(110)-oriented orthorhombic B2Ni3Pd surface [Fmm2, no. 42], film 5.6 angstroms in thickness by SCAN+rVV10 => vacuum work function 4.98 eV
(100)-oriented tetragonal As5HfLa4 surface [I4, no. 79], film 18.8 angstroms in thickness by HISS => vacuum work function 3.18 eV
(010)-oriented orthorhombic Ir3Mg2Zn3 surface [Amm2, no. 38], film 5.9 angstroms in thickness by SCAN+rVV10 => vacuum work function 4.87 eV
(001)-oriented monoclinic Mo2V surface [C2/m, no. 12], film 4.4 angstroms in thickness by HSE06 => vacuum work function 4.56 eV
Ag2FeLa5, film, in (010) orientation,, around 12 Å in thickness, indices relative to the ordered structure's axes, outermost La exchanged for Y by PBEsol => vacuum work function 3.14 eV
Pd5Cu2Sb [I4/mmm], (100) surface, 4.0 Å film by r2SCAN => vacuum work function 4.72 eV
(110)-oriented tetragonal Nb5Ta2 surface [I4/mmm, no. 139], film 9.3 angstroms in thickness by HSE06 => vacuum work function 4.79 eV
TiTaSn [I4/mmm], (001) surface, 21.9 Å film by PBEsol => vacuum work function 4.11 eV
(100)-oriented tetragonal CaGaIr2Si surface [P4/nmm, no. 129], film 6.2 angstroms in thickness by HSE06 => vacuum work function 4.30 eV
(110)-oriented tetragonal Cu4GaY5 surface [P4/mmm, no. 123], film 7.3 angstroms in thickness by PBEsol => vacuum work function 3.37 eV
Hf5Fe4Ga [P4/mmm], (110) surface, 8.8 Å film by PBEsol => vacuum work function 4.37 eV
(110)-oriented tetragonal Pd3Ti5 surface [P4/mmm, no. 123], film 6.1 angstroms in thickness by PBEsol => vacuum work function 4.06 eV
(010)-oriented orthorhombic AlGePt4Sc2 surface [Amm2, no. 38], film 8.8 angstroms in thickness by optB88-vdW => vacuum work function 3.91 eV
(11-20)-oriented trigonal Sb2SeY3 surface [P-3m1, no. 164], film 4.2 angstroms in thickness by N12 => vacuum work function 3.03 eV
(010)-oriented monoclinic CSe5Y6 surface [C2/m, no. 12], film 11.9 angstroms in thickness by HSE06 => vacuum work function 2.70 eV
CaLaSi2, (001) film, about 13 Å thick (on the ordered crystal's own axes) by PBEsol => vacuum work function 3.78 eV
(10-10)-oriented trigonal AuPdSb2 surface [P-3m1, no. 164], film 14.7 angstroms in thickness by LDA+SOC => vacuum work function 4.79 eV
(110)-oriented tetragonal Al4PtRh3 surface [P4/mmm, no. 123], film 8.3 angstroms in thickness by PBEsol => vacuum work function 4.90 eV
KRh2P2 [I4/mmm], (100) surface, 7.8 Å film by r²SCAN+D3(BJ)-ATM => vacuum work function 4.34 eV
TaSiTe [P4/nmm], sheet, 2 layers by MS-PBEl => vacuum work function 4.19 eV
(010)-oriented orthorhombic GaNi2Y2 surface [Immm, no. 71], film 10.6 angstroms in thickness by HSE06 => vacuum work function 3.44 eV
(11-20)-oriented rhombohedral PtU surface [R-3m, no. 166], film 4.3 angstroms in thickness by PBEsol+SOC => vacuum work function 4.02 eV
(001)-oriented tetragonal AlCo8 surface [I4/mmm, no. 139], film 5.2 angstroms in thickness by r2SCAN => vacuum work function 4.36 eV
(110)-oriented cubic CrIrTi2 surface [Fm-3m, no. 225], film 4.3 angstroms in thickness by r2SCAN => vacuum work function 4.38 eV